## Sn2TiZrBa4O12 [I4/mmm, no. 139]
GGA-PBEsol results
CBM effective mass: 0.31 m0

## YInGaAlN4 [Cm]
GGA-PBEsol results
CBM effective mass: 0.19 m0

## Li4AgCl5 [I4/mmm]
GGA-PBEsol results
CBM effective mass: 0.50 m0

## Zn3Ba3AsPTeO14 [P3, no. 143]
PBE+D3 results
CBM effective mass: 0.57 m0

## Al4PAs3 [I-42m]
GGA-PBEsol results
CBM effective mass: 0.30 m0

## Cs4Pb2SnGeI12 [Pm]
LDA results
CBM effective mass: 0.49 m0

## 3R-MoSe2 [R3m, no. 160], two-dimensional crystal, 1L
PBE+D3(BJ) results
remark: doubtful
CBM effective mass: 0.58 m0

## SrPbS2O6 [Pm]
LAK results
CBM effective mass: 1.11 m0

## SnTiSr2O6 [Fm-3m, no. 225]
GGA-PBEsol results
remark: doubtful
CBM effective mass: 2.93 m0

## 3R-WS2
r²SCAN+rVV10 results
CBM effective mass: 0.52 m0

## Al3GaAs2SbP [Pm, no. 6]
GGA-PBEsol results
remark: doubtful
CBM effective mass: 0.30 m0

## GaIn5Se6 [Cm, no. 8]
LDA results
remark: doubtful: the gap is so narrow that the bands may be inverted
CBM effective mass: 0.06 m0